Computed values

When a surface Al atom (bonded to 5 O; 1.4 Å below the adsorbate-free surface's top heavy atom) beside the adsorbed product of the step O-H* + MoCl5 → O-MoCl4* + HCl on hydroxylated alpha-phase Al₂O₃ (0001) with 15.3 × 10¹⁴ bridging OH groups per cm² (coverage 0.73 per nm²) is calculated with HSE06 ΔSCF on r2SCAN+rVV10 geometries (remark: its lab check passed, but had no case like this; its calibration, in a metal, may not carry over; the product may have lower forms), the Al 2p3/2 binding energy (referenced to the vacuum level of the adsorbate-free surface, calibrated to one measured line) is 77.78 eV.
We ran PBEsol ΔSCF on r2SCAN+rVV10 geometries on an Al atom (bonded to 3 C, and to O of the surface) of intact adsorbed AlEt3 on α-cristobalite SiO₂(101) with OSiMe3 and OH coverages of 2.4 and 2.4 nm⁻² (coverage 0.61 per nm²) (remark: its lab check passed, but had no case like this; one of several forms of this termination; its calibration, in a metal, may not carry over) and found that its Al 2p3/2 binding energy (referenced to the vacuum level of the adsorbate-free surface, calibrated to one measured line) is 76.81 eV.
When an Al atom (in C4H10Al; bonded to 2 C, and to 2 N of the surface) of the adsorbed product of the step N-H* + AlEt3 → N-AlEt2* + C2H6 on AlN(101̄0) with one NH₂ adsorbed at each top-layer Al site and one H at each top-layer N site (coverage 1.08 per nm²) is calculated with HSE06 ΔSCF on r2SCAN+rVV10 geometries (remark: its lab check passed, but had no case like this; its calibration, in a metal, may not carry over; the product may have lower forms), the Al 2p3/2 binding energy (referenced to the vacuum level of the adsorbate-free surface, calibrated to one measured line) is 77.02 eV.
When a surface Al atom (bonded to 9 Al, and to Al of the adsorbate; 0.1 Å above the adsorbate-free surface's top heavy atom) beside intact adsorbed AlCl3 on bare Al(111) (coverage 0.91 per nm²) is calculated with RPBE ΔSCF on r2SCAN+rVV10 geometries (remark: its lab check passed, but had no case like this), the Al 2p3/2 core-electron binding energy (CEBE) from EF on a scale anchored to one measured line is 72.47 eV and the Al 2p3/2 core-level shift with respect to the substrate line is -0.17 eV.
We ran PBEsol ΔSCF on r2SCAN+rVV10 geometries on a surface Al atom (bonded to 6 Ru and 4 Al, and to Ta of the adsorbate; level with the adsorbate-free surface's top heavy atom) beside intact adsorbed TaF5 on bare RuAl(110) (coverage 1.00 per nm²) (remark: its lab check passed, but had no case like this; its calibration, in a metal, may not carry over) and found that its Al 2p3/2 core-electron binding energy (CEBE) from EF on a scale anchored to one measured line is 71.89 eV.
When an Al atom (bonded to 3 C, and to 2 Ni of the surface) of intact adsorbed AlEt3 on clean (010) face of orthorhombic NiSi (Pnma, shortest axis b) (coverage 0.89 per nm²) is calculated with RPBE ΔSCF on r2SCAN+rVV10 geometries (remark: its lab check passed, but had no case like this; the thin slab distorts; the surface is metastable, as it has a lower form; its calibration, in a metal, may not carry over; at best metastable, as a reacted form is lower), the Al 2p3/2 core-electron binding energy (CEBE) from EF on a scale anchored to one measured line is 72.33 eV.
We ran RPBE ΔSCF on r2SCAN+rVV10 geometries on an Al atom (bonded to C and 2 Cl, and to Ni of the surface) of intact adsorbed AlMeCl2 on pristine NiAl (110) facet (coverage 1.08 per nm²) (remark: its lab check passed, but had no case like this; its calibration, in a metal, may not carry over) and found that its Al 2p3/2 core-electron binding energy (CEBE) from EF on a scale anchored to one measured line is 73.31 eV.
We ran r2SCAN ΔSCF on r2SCAN+rVV10 geometries on an Al atom (in CH3Al; bonded to C, and to 4 W of the surface) of reacted AlMe3 (split into CH3Al (on W) and 2 × CH3 (on W)) on adsorbate-free W(110) (coverage 0.88 per nm²) (remark: its lab check passed, but had no case like this; its calibration, in a metal, may not carry over; other products may be lower) and found that its Al 2p3/2 core-electron binding energy (CEBE) from EF on a scale anchored to one measured line is 71.83 eV.
When an Al atom (bonded to 3 C, and to N of the surface) of intact adsorbed AlEt3 on a-Si₃N₄ with 4.3 NH₂/nm² and 4.3 NH/nm² (coverage 0.86 per nm²) is calculated with PBEsol ΔSCF on r2SCAN+rVV10 geometries (remark: its lab check passed, but had no case like this; one small patch, and a learned potential made the glass; the surface is metastable, as it has a lower form; its calibration, in a metal, may not carry over), the Al 2p3/2 binding energy (referenced to the vacuum level of the adsorbate-free surface, calibrated to one measured line) is 75.65 eV.
When an Al atom (bonded to H and 3 Cl) of intact adsorbed AlCl3 on (2×1)-reconstructed Si(100) surface with each dimer atom capped by one H (coverage 0.85 per nm²) is calculated with HSE06 ΔSCF on r2SCAN+rVV10 geometries (remark: its lab check passed, but had no case like this; its calibration, in a metal, may not carry over), the Al 2p3/2 binding energy (referenced to the vacuum level of the adsorbate-free surface, calibrated to one measured line) is 79.85 eV.
When an Al atom (in CH3AlCl; bonded to C and Cl, and to 3 Rh of the surface) of reacted AlMe2Cl (split into CH3AlCl (on Rh) and CH3 (on Rh)) on adsorbate-free Rh(111) (coverage 1.01 per nm²) is calculated with r2SCAN ΔSCF on r2SCAN+rVV10 geometries (remark: its lab check passed, but had no case like this; its calibration, in a metal, may not carry over; other products may be lower), the Al 2p3/2 core-electron binding energy (CEBE) from EF on a scale anchored to one measured line is 72.62 eV.